1. trigonal titanium tin tantalum selenide (TiSnTaSe₆) (space group P3m1), (101̄0) biaxial strain, ε = +1%: rVV10 minimum optical phonon frequency ω_min at the Γ point (imaginary modes negative) 17.30 1/cm